Calculated properties

| compound | system | theory | remark | ¹⁷O quadrupolar coupling constant C_Q [MHz] | quadrupolar asymmetry parameter η_Q |
|---|---|---|---|---|---|
| a-InGaZnO4 (cooling rate 270 K/ps) | O atom (bonded to 2 Ga and 1 Zn at 1.81 to 1.91 Å), undefected host, quenched structure no. 3 | r²SCAN | such values missed their lab check; a learned potential made the glass | 4.79 | 0.84 |